Calculated properties

With r²SCAN+rVV10, we obtain for Ba4Te3 (Pm-3m) a density of 4.59 g/cm³, an energy above competing phases of 66 meV/atom, a cohesive energy of 4.09 eV/atom and a states at Fermi level of 0.48 per eV per atom.